Calculations on monoclinic AsNa6PS8 (#6) with TPSS (remark: doubtful: it includes the strain energy of another functional's geometry) yield an energy of mixing from Na3AsS4 and Na3PS4 in the Pmn21 structure of 0.431 meV/atom.